First-principles data

- Cd3Hg2Se5 (R3m), (11-20) surface, 4.3 Å film: r2SCAN IP 5.78 eV
- MgRhCu2 (P4/mmm), neutral Cu-on-Rh antisite, 32-atom cell, from the pure elements: LDA (remark: doubtful: it includes the strain energy of another functional's geometry) defect formation enthalpy ΔH_f 0.28 eV
- Ti4Rh5Cu (P4/mmm), neutral Cu vacancy defect, supercell size: 40 atoms: r2SCAN mean outward NN displacement Δr around the defect -0.036 Å, max. displacement of host atoms 0.052 Å
- Cu2CrS4 (I-42m), free-standing 2D crystal, thickness 1 layer: rVV10 enthalpy of formation -0.39 eV per atom